[r2SCAN+U] Mg2Ni2RhO6 (C2/m): elastic constant (C11) = 250 GPa, elastic constant (C12) = 94.2 GPa, elastic constant (C13) = 88.3 GPa, elastic constant (C22) = 305 GPa, elastic constant (C23) = 100 GPa, elastic constant (C33) = 262 GPa
[DFT-r2SCAN] AgAu5Ga (P4/mmm, No. 123): elastic constant (C11) = 146 GPa, elastic constant (C12) = 119 GPa, elastic constant (C13) = 119 GPa, elastic constant (C33) = 143 GPa, elastic constant (C44) = 31.9 GPa, elastic constant (C66) = 13.6 GPa
[DFT-r2SCAN] ZrNi2B2 (I4/mmm, No. 139): elastic constant (C11) = 387 GPa, elastic constant (C12) = 180 GPa, elastic constant (C13) = 161 GPa, elastic constant (C33) = 428 GPa, elastic constant (C44) = 177 GPa, elastic constant (C66) = 194 GPa
[DFT-r2SCAN] Fe3Ni3Pt2 (Pmmm): elastic constant (C44) = 123 GPa, elastic constant (C55) = 114 GPa, elastic constant (C66) = 130 GPa
[DFT-r2SCAN] chromium(III) nitride (P-6m2, No. 187): elastic constant (C11) = 473 GPa, elastic constant (C12) = 74.4 GPa, elastic constant (C13) = 59.8 GPa, elastic constant (C33) = 768 GPa, elastic constant (C44) = 146 GPa
[r2SCAN+rVV10] C10H8O5 (P-1, No. 2): elastic constant (C45) = -5.7 GPa, elastic constant (C46) = -4.1 GPa, elastic constant (C56) = 2.2 GPa
[DFT-r2SCAN] MgIrO4 (P21/c): elastic constant (C46) = -44.7 GPa
[DFT-r2SCAN] CaMoON2 (P1, No. 1): elastic constant (C44) = 64.3 GPa, elastic constant (C55) = 61.1 GPa, elastic constant (C66) = 83.8 GPa, elastic constant (C14) = -6.2 GPa, elastic constant (C15) = -15.3 GPa, elastic constant (C16) = -3.0 GPa